monoclinic ZrO<sub>2</sub> (space group P2<sub>1</sub>/c), Mg<sub>Zr</sub>, charge -1, spin 1/2, about C1 symmetry, nucleus: Zr with 7 O at 2.05 to 2.25 Å, 2.25 Å from the atom with the most spin
functional: PBEsol on HSE06 geometries
remark: this charge is never the stable one; the isotropic part lacks core polarization
axial hyperfine parameter b of ⁹¹Zr (defined by A∥ = a + 2b): 0.38 MHz